[r2SCAN meta-GGA] Bi2Ga2Te5 [P-3m1]: avg. imaginary dielectric constant from band-to-band transitions (800–2500 nm) = 27.0, average 700–1350 nm optical absorption per particle volume for a small spherical nanoparticle in water = 2.4 μm² per μm³, average 400–700 nm optical absorption per particle volume for a small spherical nanoparticle in water = 9.0 μm² per μm³